Calculated properties

Crystal & Functional & Interfacial work of separation [J/m2] & Shortest interatomic distance across the interface [Å] & Contact potential V$_c$ [eV] \\
\hline
Pm-3m FeNi3(111) on P63/mmc Hf(0001) & r2SCAN+rVV10 & 4.81 & 2.45 & 0.581 \\